Relaxed structures from a DFT study of these cases:
- MoCl5 adsorbed on a full inhibitor layer of phenylphosphonic acid (bound by PhPO3H2 + OH* → PC6H6O3* + H2O; 3.6 per nm²) on amorphous Al2O3 with 7.2 OH per nm²
- the reaction [C6H5O3P]H* + MoCl5 → [C6H5O3P]MoCl4* + HCl at a full inhibitor layer of phenylphosphonic acid (bound by PhPO3H2 + OH* → PC6H6O3* + H2O; 3.6 per nm²) on amorphous Al2O3 with 7.2 OH per nm²
- the reaction MoCl5 → MoCl4* + Cl* at a full inhibitor layer of phenylphosphonic acid (bound by PhPO3H2 + OH* → PC6H6O3* + H2O; 3.6 per nm²) on amorphous Al2O3 with 7.2 OH per nm²
- the reaction O-H* + MoCl5 → O-MoCl4* + HCl at a full inhibitor layer of phenylphosphonic acid (bound by PhPO3H2 + OH* → PC6H6O3* + H2O; 3.6 per nm²) on amorphous Al2O3 with 7.2 OH per nm²
- MoCl5 adsorbed on a full inhibitor layer of phenylphosphonic acid (bound by PhPO3H2 + OH* → PC6H6O3* + H2O; 3.6 per nm²), less one molecule per cell, on amorphous Al2O3 with 7.2 OH per nm²
- the reaction O-H* + MoCl5 → O-MoCl4* + HCl at a full inhibitor layer of phenylphosphonic acid (bound by PhPO3H2 + OH* → PC6H6O3* + H2O; 3.6 per nm²), less one molecule per cell, on amorphous Al2O3 with 7.2 OH per nm²
- the reaction MoCl5 → MoCl4* + Cl* at a full inhibitor layer of phenylphosphonic acid (bound by PhPO3H2 + OH* → PC6H6O3* + H2O; 3.6 per nm²), less one molecule per cell, on amorphous Al2O3 with 7.2 OH per nm²
- the reaction [C6H5O3P]H* + MoCl5 → [C6H5O3P]MoCl4* + HCl at a full inhibitor layer of phenylphosphonic acid (bound by PhPO3H2 + OH* → PC6H6O3* + H2O; 3.6 per nm²), less one molecule per cell, on amorphous Al2O3 with 7.2 OH per nm²

They can include metastable forms and reference structures, such as a clean host or a free molecule. Learned potentials proposed many of the starting structures, and made any amorphous part.

A slab (Al36C18H29O67P3), relaxed in r2SCAN+rVV10 with the first 52 atoms held:
153
Lattice="10.3634 0 0 -0.0736 10.699 0 0 0 30" pbc="T T F"
H 0.559 4.656 6
H 9.607 0.713 6.199
H 5.632 10.403 6.731
O 0.467 5.129 6.829
O 9.748 10.666 6.761
H 9.216 6.821 7.071
O 5.081 10.394 7.52
H 5.85 3.325 7.611
H 1.074 0.032 7.696
O 8.667 6.339 7.703
O 9.895 2.857 7.856
O 7.309 9.059 7.923
O 7.394 1.112 8.008
O 5.21 2.731 8.013
O 2.407 3.369 8.13
Al 9.449 4.684 8.081
Al 1.776 5.05 8.104
O 2.843 6.349 8.106
Al 8.641 10.293 8.097
O 1.708 0.529 8.281
Al 1.059 2.227 8.485
Al 5.694 1.061 8.626
O 7.882 4.029 8.639
O 9.609 8.793 8.656
Al 8.473 2.212 8.85
Al 5.698 9.097 8.78
Al 8.071 7.672 8.858
O 3.776 9.044 9.201
Al 3.864 3.176 9.336
O 0.419 4.942 9.326
O 9.387 0.712 9.424
Al 3.141 7.388 9.432
O 4.031 1.361 9.509
O 6.329 7.542 9.528
Al 2.936 10.63 9.5
O 5.972 10.427 9.972
Al 6.879 4.149 10.114
O 0.801 2.328 10.245
O 5.134 4.168 10.174
Al 10.305 8.272 10.16
O 1.593 7.613 10.329
O 9.011 7.104 10.36
O 7.605 2.534 10.503
O 2.728 4.054 10.619
Al 0.226 0.58 10.739
O 4.096 6.629 10.674
Al 0.954 4.024 10.781
O 1.936 10.629 10.955
O 7.274 5.504 11.122
Al 5.875 6.843 11.183
O 9.971 9.604 11.252
Al 4.009 4.947 11.604
Al 8.895 5.925 11.704
Al 5.913 10.12 11.695
O 9.969 4.467 11.852
Al 8.091 1.709 12.002
Al 1.935 7.315 12.047
O 9.837 1.334 12.208
O 6.349 8.39 12.191
O 7.211 0.328 12.448
O 2.303 5.721 12.502
O 5.289 5.858 12.575
O 0.203 7.438 12.682
Al 2.567 10.4 12.684
O 4.448 10.534 12.71
Al 10.037 9.161 12.918
O 2.758 8.538 12.987
O 3.769 3.913 13.103
O 7.834 2.974 13.204
O 2.421 1.381 13.458
O 0.88 10.235 13.518
Al 9.345 3.954 13.555
O 8.828 5.783 13.574
Al 0.504 1.276 13.716
Al 6.853 8.505 13.941
Al 3.69 2.447 13.986
O 8.713 8.918 14.04
Al 2.623 4.958 14.084
O 5.337 1.899 14.24
O 0.319 2.978 14.219
Al 5.352 5.9 14.28
Al 5.231 0.085 14.42
Al 10.279 6.748 14.368
O 4.834 8.688 14.552
Al 6.798 2.922 14.68
Al 3.081 7.97 14.706
O 1.002 5.353 14.763
O 3.679 6.252 14.814
O 6.709 6.96 14.81
O 6.725 10.08 14.912
O 9.543 0.99 15.047
O 6.191 4.551 15.046
O 1.202 7.894 15.03
O 8.637 3.907 15.305
Al 8.449 10.286 15.259
O 3.017 3.506 15.39
Al 7.745 5.551 15.414
H 5.1 8.585 15.479
O 3.988 0.246 15.742
H 0.824 5.122 15.72
Al 9.813 2.63 15.916
O 9.294 6.723 15.866
H 1.032 8.326 15.875
H 3.691 3.817 16.011
O 6.951 1.902 16.167
H 1.831 2.778 16.271
O 3.162 8.641 16.397
O 1.081 2.325 16.728
H 1.346 1.33 16.826
P 3.078 10.131 16.777
O 8.686 9.76 16.912
O 1.659 10.62 16.858
O 0.134 4.981 17.231
O 7.915 5.543 17.301
P 9.387 5.99 17.295
H 9.58 9.867 17.26
H 4.764 2.619 17.36
O 8.973 2.358 17.532
P 7.504 1.975 17.598
H 7.802 10.579 17.84
C 5.155 3.254 18.151
H 4.919 8.362 18.18
O 7.309 0.606 18.306
H 1.477 7.051 18.337
C 3.857 10.225 18.387
C 6.494 3.118 18.52
H 3.291 4.267 18.52
C 9.703 7.192 18.568
C 4.335 4.166 18.803
C 0.662 7.555 18.845
C 4.702 9.204 18.828
H 2.938 1.357 18.923
H 7.631 7.557 18.98
C 3.628 0.586 19.244
C 8.651 7.834 19.222
C 7.006 3.883 19.564
H 8.052 3.793 19.834
C 4.856 4.941 19.835
C 0.924 8.567 19.758
H 1.947 8.864 19.958
C 8.92 8.837 20.143
C 5.233 9.246 20.11
C 6.185 4.79 20.22
H 4.222 5.66 20.341
C 10.235 9.208 20.403
C 4.186 0.64 20.514
H 5.867 8.437 20.455
H 8.104 9.358 20.63
C 4.948 10.316 20.95
H 6.588 5.395 21.025
H 0.078 10.007 21.105
H 3.96 1.476 21.166
H 5.371 10.35 21.947

A slab (Al36C18H29O67P3), relaxed in r2SCAN+rVV10 with the first 52 atoms held:
153
Lattice="10.3634 0 0 -0.0736 10.699 0 0 0 30" pbc="T T F"
H 0.559 4.656 6
H 9.607 0.713 6.199
H 5.632 10.403 6.731
O 0.467 5.129 6.829
O 9.748 10.666 6.761
H 9.216 6.821 7.071
O 5.081 10.394 7.52
H 5.85 3.325 7.611
H 1.074 0.032 7.696
O 8.667 6.339 7.703
O 9.895 2.857 7.856
O 7.309 9.059 7.923
O 7.394 1.112 8.008
O 5.21 2.731 8.013
O 2.407 3.369 8.13
Al 9.449 4.684 8.081
Al 1.776 5.05 8.104
O 2.843 6.349 8.106
Al 8.641 10.293 8.097
O 1.708 0.529 8.281
Al 1.059 2.227 8.485
Al 5.694 1.061 8.626
O 7.882 4.029 8.639
O 9.609 8.793 8.656
Al 8.473 2.212 8.85
Al 5.698 9.097 8.78
Al 8.071 7.672 8.858
O 3.776 9.044 9.201
Al 3.864 3.176 9.336
O 0.419 4.942 9.326
O 9.387 0.712 9.424
Al 3.141 7.388 9.432
O 4.031 1.361 9.509
O 6.329 7.542 9.528
Al 2.936 10.63 9.5
O 5.972 10.427 9.972
Al 6.879 4.149 10.114
O 0.801 2.328 10.245
O 5.134 4.168 10.174
Al 10.305 8.272 10.16
O 1.593 7.613 10.329
O 9.011 7.104 10.36
O 7.605 2.534 10.503
O 2.728 4.054 10.619
Al 0.226 0.58 10.739
O 4.096 6.629 10.674
Al 0.954 4.024 10.781
O 1.936 10.629 10.955
O 7.274 5.504 11.122
Al 5.875 6.843 11.183
O 9.971 9.604 11.252
Al 4.009 4.947 11.604
Al 8.895 5.932 11.711
Al 5.889 10.094 11.66
O 9.976 4.477 11.852
Al 8.047 1.739 12.033
Al 1.936 7.311 12.048
O 9.775 1.282 12.209
O 6.398 8.415 12.158
O 2.293 5.725 12.527
O 6.99 0.463 12.557
O 5.29 5.91 12.601
O 4.44 10.541 12.638
O 0.209 7.446 12.686
Al 2.576 10.406 12.678
Al 10.042 9.157 12.916
O 2.766 8.55 12.96
O 3.781 3.932 13.08
O 7.867 3.03 13.208
O 2.406 1.388 13.396
O 0.885 10.221 13.529
Al 9.381 3.993 13.567
O 8.852 5.809 13.581
Al 0.498 1.255 13.694
Al 6.821 8.501 13.939
Al 3.653 2.478 13.987
O 8.71 8.933 14.03
Al 5.496 0.341 14.114
O 5.383 2.093 14.104
Al 2.643 4.934 14.116
O 0.294 2.937 14.199
Al 5.358 5.992 14.319
Al 10.304 6.752 14.379
O 4.901 8.503 14.46
Al 6.808 3.047 14.663
Al 3.119 7.967 14.658
O 0.98 5.328 14.769
O 3.661 6.252 14.842
O 6.791 6.99 14.846
O 6.711 10.09 14.885
O 1.251 7.862 15.045
O 9.529 0.963 15.06
O 6.23 4.645 15.064
O 2.965 3.505 15.302
O 8.678 3.953 15.32
Al 8.443 10.258 15.271
O 4.144 0.355 15.442
Al 7.782 5.589 15.444
H 5.129 8.613 15.393
H 0.847 5.127 15.73
H 1.041 8.463 15.767
Al 9.806 2.606 15.876
H 2.255 3.182 15.907
O 9.335 6.761 15.901
O 6.898 2.003 16.147
O 3.189 8.847 16.268
P 3.252 10.348 16.525
O 1.878 0.175 16.558
H 1.571 1.179 16.719
O 1.049 2.481 16.748
O 8.642 9.783 16.934
H 4.99 3.483 17.057
H 8.543 8.868 17.206
O 7.946 5.586 17.34
O 0.184 5.093 17.375
P 9.407 6.058 17.352
O 8.952 2.389 17.498
P 7.469 2.058 17.571
H 0.942 2.849 17.633
H 7.787 10.669 17.852
C 5.367 3.789 18.024
H 1.359 7.575 18.106
H 4.713 8.513 18.224
C 3.952 10.526 18.156
O 7.271 0.694 18.287
H 3.766 5.175 18.348
H 3.346 1.856 18.404
C 6.546 3.242 18.529
C 9.634 7.332 18.581
C 0.528 7.935 18.704
C 4.677 4.749 18.754
C 4.597 9.446 18.763
C 3.855 1.016 18.865
H 7.596 7.307 19.256
C 8.566 7.782 19.362
C 0.705 8.999 19.575
H 1.673 9.481 19.648
C 7.029 3.655 19.771
C 5.161 5.16 19.991
C 5.061 9.561 20.065
C 4.336 1.132 20.161
H 7.956 3.243 20.154
C 8.756 8.841 20.243
C 9.999 9.453 20.34
C 6.335 4.61 20.5
H 5.549 8.714 20.535
H 4.623 5.911 20.559
H 4.22 2.068 20.694
C 4.973 0.053 20.762
H 7.926 9.207 20.835
H 10.135 10.294 21.01
H 6.715 4.935 21.462
H 5.342 0.142 21.777

A slab (Al36C18Cl5H29MoO67P3, net moment 1 μB), relaxed in r2SCAN+rVV10 with the first 52 atoms held:
159
Lattice="10.3634 0 0 -0.0736 10.699 0 0 0 30" pbc="T T F"
H 0.559 4.656 6
H 9.607 0.713 6.199
H 5.632 10.403 6.731
O 0.467 5.129 6.829
O 9.748 10.666 6.761
H 9.216 6.821 7.071
O 5.081 10.394 7.52
H 5.85 3.325 7.611
H 1.074 0.032 7.696
O 8.667 6.339 7.703
O 9.895 2.857 7.856
O 7.309 9.059 7.923
O 7.394 1.112 8.008
O 5.21 2.731 8.013
O 2.407 3.369 8.13
Al 9.449 4.684 8.081
Al 1.776 5.05 8.104
O 2.843 6.349 8.106
Al 8.641 10.293 8.097
O 1.708 0.529 8.281
Al 1.059 2.227 8.485
Al 5.694 1.061 8.626
O 7.882 4.029 8.639
O 9.609 8.793 8.656
Al 8.473 2.212 8.85
Al 5.698 9.097 8.78
Al 8.071 7.672 8.858
O 3.776 9.044 9.201
Al 3.864 3.176 9.336
O 0.419 4.942 9.326
O 9.387 0.712 9.424
Al 3.141 7.388 9.432
O 4.031 1.361 9.509
O 6.329 7.542 9.528
Al 2.936 10.63 9.5
O 5.972 10.427 9.972
Al 6.879 4.149 10.114
O 0.801 2.328 10.245
O 5.134 4.168 10.174
Al 10.305 8.272 10.16
O 1.593 7.613 10.329
O 9.011 7.104 10.36
O 7.605 2.534 10.503
O 2.728 4.054 10.619
Al 0.226 0.58 10.739
O 4.096 6.629 10.674
Al 0.954 4.024 10.781
O 1.936 10.629 10.955
O 7.274 5.504 11.122
Al 5.875 6.843 11.183
O 9.971 9.604 11.252
Al 4.009 4.947 11.604
Al 5.892 10.065 11.638
Al 8.901 5.917 11.721
O 10.008 4.469 11.894
Al 8.085 1.733 12.034
Al 1.924 7.331 12.042
O 6.43 8.422 12.167
O 9.811 1.29 12.28
O 7 0.439 12.549
O 2.34 5.762 12.5
O 5.27 5.982 12.628
Al 2.566 10.435 12.645
O 4.461 10.524 12.619
O 0.17 7.437 12.675
O 2.751 8.579 12.935
Al 10.023 9.177 12.928
O 7.846 3.077 13.116
O 3.775 3.926 13.068
O 2.393 1.448 13.233
O 0.885 10.203 13.545
Al 9.376 3.908 13.586
O 8.833 5.766 13.611
Al 5.625 0.47 13.945
Al 0.58 1.23 13.91
O 5.459 2.199 13.869
Al 3.677 2.431 13.946
Al 6.888 8.566 13.928
Al 2.7 4.949 14.072
O 8.702 8.99 14.071
Al 5.312 6.266 14.34
Al -0.03 6.658 14.338
O 0.206 2.886 14.465
O 4.885 8.35 14.501
Al 6.731 3.223 14.562
O 0.984 5.206 14.581
Al 3.033 8.024 14.641
O 3.586 6.292 14.884
O 6.886 7.108 14.894
O 6.668 10.119 14.905
O 6.127 4.821 14.98
O 1.246 7.731 15.036
O 4.155 0.681 15.229
O 9.23 1.047 15.199
O 2.961 3.476 15.279
O 8.392 3.862 15.27
H 0.771 4.774 15.435
Al 7.734 5.617 15.368
H 5.114 8.562 15.421
Al 8.485 10.196 15.474
O 1.698 0.778 15.648
H 0.904 8.408 15.655
H 2.217 3.117 15.773
O 9.482 6.491 15.939
O 2.94 9.283 15.964
P 2.995 0.103 16.066
Al 9.542 2.664 16.096
O 6.281 2.399 16.234
H 6.589 10.393 16.641
H 0.889 1.183 16.839
O 10.293 4.305 16.894
Cl 9.971 9.323 16.933
H 4.842 4.571 16.957
P 9.478 5.559 17.212
O 7.412 10.325 17.186
O 7.963 5.43 17.323
O 0.352 1.849 17.364
H 3.773 2.55 17.422
O 8.337 2.485 17.65
P 6.843 2.554 17.619
C 3.077 0.552 17.801
H 1.443 7.325 17.771
H 10.212 1.381 18.046
C 5.122 4.691 17.997
Cl 5.191 8.807 18.053
C 3.396 1.861 18.17
H 3.771 6.306 18.339
H 2.149 9.401 18.446
O 6.282 1.296 18.547
C 6.09 3.863 18.561
C 10.249 6.167 18.698
C 1.041 6.943 18.704
C 2.439 10.398 18.745
C 4.529 5.671 18.777
H 5.367 1.465 18.857
Mo 7.02 9.931 19.022
C 3.187 2.294 19.477
H 3.436 3.313 19.749
Cl 7.823 7.988 19.721
Cl 8.952 0.368 19.811
C 6.444 3.998 19.905
H 8.868 5.019 19.877
C 9.76 5.634 19.894
C 1.674 7.22 19.91
H 2.57 7.831 19.917
C 2.286 0.135 20.043
C 4.907 5.837 20.105
H 7.174 3.325 20.344
C 2.625 1.431 20.412
C 5.861 4.996 20.671
H 4.457 6.62 20.703
H 1.756 10.162 20.761
Cl 5.751 10.366 20.872
C 0.039 5.906 21.092
C 1.174 6.709 21.101
H 2.443 1.775 21.423
H 6.146 5.119 21.709
H 10.014 5.498 22.017
H 1.676 6.929 22.036

A slab (Al36C18Cl5H29MoO67P3, net moment 1 μB), relaxed in r2SCAN+rVV10 with the first 52 atoms held:
159
Lattice="10.3634 0 0 -0.0736 10.699 0 0 0 30" pbc="T T F"
H 0.559 4.656 6
H 9.607 0.713 6.199
H 5.632 10.403 6.731
O 0.467 5.129 6.829
O 9.748 10.666 6.761
H 9.216 6.821 7.071
O 5.081 10.394 7.52
H 5.85 3.325 7.611
H 1.074 0.032 7.696
O 8.667 6.339 7.703
O 9.895 2.857 7.856
O 7.309 9.059 7.923
O 7.394 1.112 8.008
O 5.21 2.731 8.013
O 2.407 3.369 8.13
Al 9.449 4.684 8.081
Al 1.776 5.05 8.104
O 2.843 6.349 8.106
Al 8.641 10.293 8.097
O 1.708 0.529 8.281
Al 1.059 2.227 8.485
Al 5.694 1.061 8.626
O 7.882 4.029 8.639
O 9.609 8.793 8.656
Al 8.473 2.212 8.85
Al 5.698 9.097 8.78
Al 8.071 7.672 8.858
O 3.776 9.044 9.201
Al 3.864 3.176 9.336
O 0.419 4.942 9.326
O 9.387 0.712 9.424
Al 3.141 7.388 9.432
O 4.031 1.361 9.509
O 6.329 7.542 9.528
Al 2.936 10.63 9.5
O 5.972 10.427 9.972
Al 6.879 4.149 10.114
O 0.801 2.328 10.245
O 5.134 4.168 10.174
Al 10.305 8.272 10.16
O 1.593 7.613 10.329
O 9.011 7.104 10.36
O 7.605 2.534 10.503
O 2.728 4.054 10.619
Al 0.226 0.58 10.739
O 4.096 6.629 10.674
Al 0.954 4.024 10.781
O 1.936 10.629 10.955
O 7.274 5.504 11.122
Al 5.875 6.843 11.183
O 9.971 9.604 11.252
Al 4.009 4.947 11.604
Al 8.902 5.927 11.712
Al 5.909 10.13 11.696
O 9.972 4.463 11.887
Al 8.09 1.717 12.021
Al 1.929 7.281 12.038
O 9.843 1.343 12.208
O 6.333 8.4 12.186
O 7.232 0.313 12.434
O 2.293 5.686 12.489
O 5.281 5.885 12.566
O 0.172 7.376 12.65
Al 2.574 10.392 12.667
O 4.452 10.525 12.727
Al 10.061 9.12 12.904
O 2.737 8.531 12.959
O 3.832 3.924 13.101
O 7.839 2.942 13.276
O 2.42 1.364 13.42
O 0.881 10.212 13.517
Al 9.349 3.93 13.599
O 8.792 5.765 13.614
Al 0.516 1.252 13.708
Al 6.852 8.525 13.917
Al 3.682 2.441 13.962
O 8.726 8.852 14.012
Al 2.64 4.95 14.078
O 5.341 1.888 14.235
O 0.304 2.93 14.271
Al 5.311 5.943 14.267
Al 10.224 6.728 14.374
Al 5.234 0.078 14.461
O 4.794 8.746 14.614
Al 6.732 2.935 14.735
O 0.969 5.331 14.732
Al 3.019 8.031 14.692
O 3.639 6.316 14.783
O 6.688 6.995 14.777
O 6.769 10.094 14.907
O 9.551 0.95 15.033
O 6.179 4.589 14.967
O 1.114 7.87 14.972
Al 8.51 10.216 15.223
O 2.917 3.497 15.255
Al 7.7 5.55 15.329
O 8.651 3.927 15.373
H 5.078 8.622 15.533
H 0.972 5.202 15.697
O 4.107 0.317 15.838
H 2.16 3.224 15.82
H 0.985 8.321 15.814
Al 9.77 2.577 15.915
O 9.311 6.658 15.946
O 2.851 8.886 16.259
O 6.714 2.253 16.411
H 3.841 3.277 16.697
O 8.849 9.634 16.83
P 3.036 10.322 16.804
O 1.824 0.388 16.916
O 0.958 2.848 16.992
H 1.34 1.916 17.138
O 7.591 5.715 17.22
H 9.673 9.958 17.216
O 8.941 2.054 17.445
P 9.038 6.138 17.407
O 10.001 4.95 17.608
Cl 2.348 5.535 17.649
H 7.79 10.367 17.603
P 7.449 1.816 17.675
H 4.346 7.967 17.834
Cl 4.034 2.774 17.89
O 7.162 0.318 17.978
H 1.026 7.657 18.265
C 3.747 9.953 18.432
H 6.244 4.464 18.455
C 9.274 7.38 18.637
C 4.291 8.681 18.646
Mo 0.937 3.983 18.782
C 0.161 7.971 18.839
C 6.988 2.6 19.217
H 7.203 7.341 19.195
C 6.467 3.886 19.337
H 3.243 1.076 19.412
C 8.169 7.791 19.379
C 3.71 0.113 19.528
Cl 0.797 1.858 19.642
C 0.296 8.977 19.783
C 4.7 8.286 19.912
H 1.262 9.448 19.929
H 5.067 7.278 20.057
H 7.667 0.861 20.283
Cl 9.73 4.58 20.326
C 8.315 8.791 20.329
C 7.271 1.863 20.374
Cl 2.497 4.394 20.424
C 9.557 9.383 20.53
C 6.221 4.418 20.595
H 5.794 5.408 20.684
C 4.072 10.427 20.789
H 7.45 9.117 20.895
C 4.599 9.158 20.988
H 9.67 10.174 21.263
H 4.047 0.42 21.618
C 7.033 2.406 21.628
C 6.502 3.685 21.741
H 4.907 8.841 21.978
H 7.256 1.826 22.516
H 6.304 4.108 22.719

A slab (Al36C18Cl4H28MoO67P3, net moment 1 μB), relaxed in r2SCAN+rVV10 with the first 52 atoms held:
157
Lattice="10.3634 0 0 -0.0736 10.699 0 0 0 30" pbc="T T F"
H 0.559 4.656 6
H 9.607 0.713 6.199
H 5.632 10.403 6.731
O 0.467 5.129 6.829
O 9.748 10.666 6.761
H 9.216 6.821 7.071
O 5.081 10.394 7.52
H 5.85 3.325 7.611
H 1.074 0.032 7.696
O 8.667 6.339 7.703
O 9.895 2.857 7.856
O 7.309 9.059 7.923
O 7.394 1.112 8.008
O 5.21 2.731 8.013
O 2.407 3.369 8.13
Al 9.449 4.684 8.081
Al 1.776 5.05 8.104
O 2.843 6.349 8.106
Al 8.641 10.293 8.097
O 1.708 0.529 8.281
Al 1.059 2.227 8.485
Al 5.694 1.061 8.626
O 7.882 4.029 8.639
O 9.609 8.793 8.656
Al 8.473 2.212 8.85
Al 5.698 9.097 8.78
Al 8.071 7.672 8.858
O 3.776 9.044 9.201
Al 3.864 3.176 9.336
O 0.419 4.942 9.326
O 9.387 0.712 9.424
Al 3.141 7.388 9.432
O 4.031 1.361 9.509
O 6.329 7.542 9.528
Al 2.936 10.63 9.5
O 5.972 10.427 9.972
Al 6.879 4.149 10.114
O 0.801 2.328 10.245
O 5.134 4.168 10.174
Al 10.305 8.272 10.16
O 1.593 7.613 10.329
O 9.011 7.104 10.36
O 7.605 2.534 10.503
O 2.728 4.054 10.619
Al 0.226 0.58 10.739
O 4.096 6.629 10.674
Al 0.954 4.024 10.781
O 1.936 10.629 10.955
O 7.274 5.504 11.122
Al 5.875 6.843 11.183
O 9.971 9.604 11.252
Al 4.009 4.947 11.604
Al 8.896 5.931 11.711
Al 5.92 10.118 11.683
O 9.975 4.474 11.88
Al 8.093 1.719 12.018
Al 1.935 7.291 12.047
O 9.839 1.332 12.209
O 6.352 8.397 12.188
O 7.214 0.327 12.445
O 2.294 5.697 12.51
O 5.285 5.891 12.572
O 0.189 7.408 12.673
Al 2.573 10.396 12.662
O 4.45 10.508 12.676
Al 10.05 9.141 12.909
O 2.74 8.536 12.977
O 3.831 3.932 13.103
O 7.858 2.967 13.255
O 2.408 1.38 13.37
O 0.881 10.215 13.531
Al 9.367 3.958 13.589
O 8.8 5.793 13.6
Al 0.525 1.259 13.705
Al 6.843 8.519 13.932
Al 3.662 2.444 13.973
O 8.721 8.876 14.029
O 5.346 1.904 14.113
Al 2.644 4.94 14.103
O 0.307 2.935 14.255
Al 5.311 5.933 14.275
Al 5.254 0.11 14.364
Al 10.243 6.751 14.379
Al 6.701 2.936 14.649
O 4.809 8.748 14.596
O 0.962 5.337 14.738
Al 3.042 8.029 14.708
O 3.647 6.316 14.805
O 6.686 6.99 14.801
O 6.749 10.105 14.907
O 9.532 0.971 15.038
O 6.199 4.587 14.974
O 1.155 7.867 15.027
Al 8.485 10.243 15.234
O 2.951 3.499 15.253
Al 7.716 5.554 15.338
O 8.694 3.972 15.355
H 5.086 8.658 15.521
O 4.003 0.408 15.628
H 0.859 5.097 15.674
H 0.995 8.352 15.842
Al 9.761 2.596 15.885
H 2.307 3.24 15.934
O 9.288 6.708 15.926
O 6.711 2.134 16.266
O 2.947 8.911 16.297
O 1.722 0.379 16.683
P 2.996 10.41 16.655
O 8.782 9.706 16.869
O 0.944 2.794 16.983
H 1.29 1.831 17.055
H 9.633 9.984 17.233
O 7.685 5.644 17.258
O 8.883 2.215 17.444
P 9.111 6.14 17.386
O 10.216 5.06 17.499
P 7.396 1.905 17.611
H 5.509 4.17 17.695
H 7.781 10.477 17.689
Cl 2.621 5.119 17.814
O 7.196 0.448 18.11
H 1.12 7.51 18.306
C 3.738 10.441 18.283
H 4.108 8.322 18.353
H 3.554 1.867 18.524
C 9.347 7.377 18.621
C 5.843 3.944 18.7
Mo 0.877 3.869 18.769
C 0.262 7.896 18.848
C 6.708 2.879 18.924
C 4.163 9.259 18.896
C 3.865 0.94 18.994
H 7.26 7.455 19.124
C 8.245 7.862 19.323
Cl 0.706 1.717 19.553
H 4.734 5.539 19.599
C 5.419 4.719 19.772
C 0.429 8.914 19.775
H 1.414 9.334 19.943
Cl 9.532 4.497 20.137
C 7.128 2.577 20.224
C 4.622 9.281 20.207
C 4.306 0.958 20.308
C 8.425 8.869 20.259
H 7.795 1.739 20.392
C 9.693 9.393 20.483
Cl 2.222 4.189 20.626
H 4.942 8.359 20.679
H 7.57 9.261 20.797
H 4.321 1.893 20.852
C 4.646 10.477 20.916
C 5.846 4.427 21.062
H 9.829 10.188 21.206
C 6.694 3.35 21.291
H 5.505 5.034 21.893
H 4.985 10.491 21.946
H 7.027 3.118 22.295

A slab (Al36C18H29O67P3), relaxed in r2SCAN+rVV10 with the first 52 atoms held:
153
Lattice="10.3634 0 0 -0.0736 10.699 0 0 0 30" pbc="T T F"
H 0.559 4.656 6
H 9.607 0.713 6.199
H 5.632 10.403 6.731
O 0.467 5.129 6.829
O 9.748 10.666 6.761
H 9.216 6.821 7.071
O 5.081 10.394 7.52
H 5.85 3.325 7.611
H 1.074 0.032 7.696
O 8.667 6.339 7.703
O 9.895 2.857 7.856
O 7.309 9.059 7.923
O 7.394 1.112 8.008
O 5.21 2.731 8.013
O 2.407 3.369 8.13
Al 9.449 4.684 8.081
Al 1.776 5.05 8.104
O 2.843 6.349 8.106
Al 8.641 10.293 8.097
O 1.708 0.529 8.281
Al 1.059 2.227 8.485
Al 5.694 1.061 8.626
O 7.882 4.029 8.639
O 9.609 8.793 8.656
Al 8.473 2.212 8.85
Al 5.698 9.097 8.78
Al 8.071 7.672 8.858
O 3.776 9.044 9.201
Al 3.864 3.176 9.336
O 0.419 4.942 9.326
O 9.387 0.712 9.424
Al 3.141 7.388 9.432
O 4.031 1.361 9.509
O 6.329 7.542 9.528
Al 2.936 10.63 9.5
O 5.972 10.427 9.972
Al 6.879 4.149 10.114
O 0.801 2.328 10.245
O 5.134 4.168 10.174
Al 10.305 8.272 10.16
O 1.593 7.613 10.329
O 9.011 7.104 10.36
O 7.605 2.534 10.503
O 2.728 4.054 10.619
Al 0.226 0.58 10.739
O 4.096 6.629 10.674
Al 0.954 4.024 10.781
O 1.936 10.629 10.955
O 7.274 5.504 11.122
Al 5.875 6.843 11.183
O 9.971 9.604 11.252
Al 4.009 4.947 11.604
Al 8.893 5.927 11.703
Al 5.921 10.118 11.688
O 9.969 4.473 11.856
Al 8.094 1.717 12.005
Al 1.939 7.294 12.05
O 9.831 1.32 12.202
O 6.362 8.396 12.191
O 7.2 0.344 12.449
O 2.291 5.701 12.527
O 5.289 5.887 12.576
O 0.208 7.437 12.687
Al 2.571 10.39 12.665
O 4.446 10.51 12.682
Al 10.047 9.158 12.917
O 2.753 8.531 12.985
O 3.832 3.941 13.112
O 7.851 2.976 13.223
O 2.424 1.37 13.412
O 0.891 10.225 13.52
Al 9.36 3.972 13.569
O 8.82 5.805 13.572
Al 0.518 1.266 13.688
Al 6.881 8.507 13.929
Al 3.652 2.471 13.985
O 8.72 8.927 14.041
Al 2.634 4.941 14.128
O 5.31 1.894 14.183
O 0.314 2.95 14.191
Al 5.338 5.903 14.283
Al 5.227 0.088 14.374
Al 10.274 6.745 14.371
Al 6.726 2.923 14.618
O 4.782 8.745 14.597
Al 3.063 7.993 14.71
O 0.981 5.346 14.788
O 3.672 6.29 14.825
O 6.69 6.984 14.815
O 6.717 10.089 14.886
O 6.23 4.568 15.007
O 1.196 7.893 15.034
O 9.573 0.966 15.054
O 2.96 3.511 15.298
O 8.723 3.973 15.324
Al 8.439 10.294 15.254
Al 7.755 5.566 15.405
H 5.109 8.615 15.499
O 3.98 0.329 15.71
H 0.818 5.136 15.743
Al 9.814 2.619 15.872
H 2.257 3.175 15.906
O 9.292 6.762 15.876
H 1.032 8.211 15.927
O 6.928 1.964 16.129
O 3.049 8.761 16.416
O 1.725 0.091 16.828
H 1.484 1.128 16.842
O 1.054 2.473 16.759
P 3.095 10.246 16.752
O 8.577 9.787 16.922
H 4.931 3.341 17.043
O 7.883 5.589 17.299
P 9.338 6.081 17.335
H 9.45 9.832 17.324
O 0.131 5.13 17.389
O 8.953 2.354 17.504
P 7.467 2.038 17.562
H 0.946 2.878 17.628
H 7.693 10.638 17.831
C 5.314 3.705 17.988
O 7.218 0.684 18.286
H 3.658 5.033 18.287
H 1.317 7.413 18.303
H 4.531 8.35 18.419
C 3.841 10.388 18.363
C 6.527 3.233 18.49
H 3.336 1.751 18.604
C 9.544 7.349 18.574
C 4.596 4.664 18.691
C 0.465 7.851 18.813
H 7.458 7.504 19.043
C 4.478 9.294 18.95
C 3.834 0.899 19.054
C 8.45 7.889 19.251
C 7.015 3.721 19.702
C 0.646 8.906 19.698
C 5.085 5.149 19.899
H 1.639 9.308 19.865
H 7.97 3.372 20.079
C 8.64 8.929 20.151
C 5.021 9.414 20.222
C 4.397 1.02 20.316
C 6.293 4.675 20.405
H 4.525 5.899 20.447
C 9.914 9.445 20.365
H 5.502 8.558 20.681
H 7.79 9.369 20.657
H 4.353 1.971 20.834
C 4.95 10.625 20.901
H 10.054 10.273 21.05
H 6.679 5.061 21.341
H 5.458 0.018 21.89
